DFT results

Compound & Case & Functional & Remark & Impurity segregation energy with respect to the substitutional position in bulk Mo (negative = attractive) [eV] \\
\hline
Bi at the bcc-Mo Σ17 (530)[001] symmetric tilt grain boundary & substituting for Mo 1.9 Å from the boundary plane, one solute atom per 0.87 nm² & r²SCAN & this method missed its lab check & -1.31 \\